A lanthanum vacancy in A-type La2O3 (charge -2, spin 1/2, about Cs symmetry, nucleus: La with 7 O at 2.30 to 2.96 Å, 2.86 Å from the atom with the most spin, mean of 2 alike) was studied in PBEsol on HSE06 geometries (remark: this charge is never the stable one; the state is in doubt; the isotropic part lacks core polarization), where its isotropic hyperfine constant a_iso of ¹³⁹La equals -19.2 MHz and its ¹³⁹La dipolar hyperfine term A_dip (A∥ = A_iso + 2A_dip) equals -1.29 MHz.